amorphous InGaZnO4, O atom (bonded to 1 In, 1 Ga and 2 Zn; 3.19 Å from the defect) at interstitial H (charge -1; as a hydroxyl; nearest metals In at 2.5 Å, Ga at 2.6 Å, Ga at 2.7 Å, In at 2.8 Å and Ga at 2.9 Å) | DFT-r2SCAN (remark: such values missed their lab check; a learned potential made the glass; metals trap two of the electrons, and in HSE06 such forms are almost never as stable as charge +1; the sign means little, as η is near 1) | ¹⁷O quadrupolar coupling constant C_Q 3.87 MHz | quadrupole asymmetry parameter η 0.93
zinc-blende GaAs (F-43m, No. 216), O(i), uncharged | r2SCAN + T-matrix (remark: not checked against measurements; rough, as an atom is too loosely held to be harmonic; its structure depends on the supercell's size) | phonon frequency at the scattering resonance 0.69 THz
a shorted capacitor of polar (Pca21) Hf0.5Zr0.5O2 (001) between Mo(110) electrodes, 8 cation planes thick, ordered alloy, bcc Mo strained to fit the film, abrupt single-domain model, polarization counted from cubic fluorite, polarized from bottom to top, with one O vacancy between cation planes 4 and 5 from the bottom, on a site that is fourfold in the bulk, one per 79 Å², neutral cell | PBEsol with a finer k-mesh on r2SCAN+rVV10 geometries (remark: not checked against measurements) | energy of vacancy formation (uncorrected, O2 reservoir at 0 K) 6.06 eV
gaseous ZnH(NHtBu), name: (tert-butylamido)hydridozinc | ωB97M-V//ωB97X-D3(BJ) | weight of N-centered 2p orbitals in the vertical-ionization hole orbital 82 % | weight of C-centered 2p orbitals in the vertical-ionization hole orbital 9 % | rms radius of the hole orbital for vertical ionization 1.5 Å
BH3(a) → BH2(a) + H(a) on the Mo(110) surface with a preadsorbed oxygen density of 10.7 atoms/nm², A = 1.12 nm² | harmonic transition-state theory on r2SCAN+rVV10//rev-vdW-DF2 (remark: the same calculation in rev-vdW-DF2 missed its lab check on clean surfaces' barriers; the layer has a lower arrangement that the search missed; the barrier may be far too high, as the path may not begin at the reactant's lowest pose; the layer rearranges into a higher form than its reference, and a lower one may exist; the barrier may be too low, as DFT didn't follow the whole path) | base-10 logarithm of the forward reaction rate constant in s⁻¹ at 200 °C 5.1 | base-10 logarithm of the forward reaction rate constant in s⁻¹ at 300 °C 6.5 | base-10 logarithm of the forward reaction rate constant in s⁻¹ at 400 °C 7.4
S at the coincidence interface of Cu(111) with Ti(0001), one solute atom per 0.66 nm², matched at 4:3 surface cells, rotated by 30°, Ti strained by -0.6% and -0.6% | DFT-PBEsol (remark: not checked against measurements; an idealized interface, with no sites tried inside the Ti) | minimum segregation energy over all sites, relative to a substitutional site in bulk Cu (negative if bound) -1.16 eV
hydrogen diffusing through bulk rhodium | DFT-r2SCAN (remark: this method missed its lab check) | migration barrier of the interstitial H 0.38 eV
interstitial F in amorphous In-Ga oxide (In:Ga = 2:1), mean over 5 sites with 3 In around the defect's anion, Fermi level at the conduction band minimum, against ½F2 | DFT-HSE06 (remark: a learned potential made the glass; not checked against measurements) | formation energy of the defect in the -1 charge state -2.97 eV
unsupported 8-cation-layer (101) slab cleaved from ferroelectric o-ZrO2 (Pca21), polar axis c, in-plane lattice relaxed, with areas as cut, with 1 × (OH⁻ added on the positive face and H⁺ added on the negative face) per 37 Å² cell | HSE06 on r2SCAN+rVV10 geometries (remark: not checked against measurements; sensitive to the arrangement of H; the k-mesh can miss a band edge) | electron affinity χ of the positively poled surface, referenced to the bulk conduction band minimum 1.38 eV | χ (bulk CBM, P⁻ surface) 1.42 eV
beta-Ga2O3, C(i), N↑ − N↓ equivalent to 1 μB at q = -1 and 0 μB at q = -2 | DFT-HSE06 | (2-/-) CTL above the VBM 3.76 eV | (2-/-) CTL below the CBM 0.45 eV
4H-SiC, vanadium on the Si site, 4H, Si(k) site, charge state -1, 2 unpaired electrons, free-carrier scattering neglected, defect concentration 1 × 10²⁰ cm⁻³ | PBEsol (partly with r2SCAN force constants) + T-matrix and Boltzmann transport (remark: the same calculation in r2SCAN missed its lab check on dopants that give free carriers; the defect's scattering is probably a little low; leaves out scattering by the defect's spin or reorientation; from a small supercell, whose images affect the defect strongly; sensitive to a small gap between the defect's levels) | mean phonon relaxation rate due to defect scattering at 2 THz 0.32 ns⁻¹ | mean phonon relaxation rate due to defect scattering at 3 THz 2.6 ns⁻¹ | mean phonon relaxation rate due to defect scattering at 4 THz 54 ns⁻¹ | mean phonon relaxation rate due to defect scattering at 6 THz 210 ns⁻¹ | mean phonon relaxation rate due to defect scattering at 8 THz 89 ns⁻¹ | mean phonon relaxation rate due to defect scattering at 12 THz 73 ns⁻¹
AlFI* → AlF* + I* on Al/Ni-terminated NiAl(110) | rev-vdW-DF2 | d_TS(Al-I), breaking bond 2.88 Å | absolute value of the transition-state imaginary frequency, frozen slab 24 cm⁻¹ | q_Bader(ads) at the TS 0.32 e | ZPE correction to the forward barrier -0.01 eV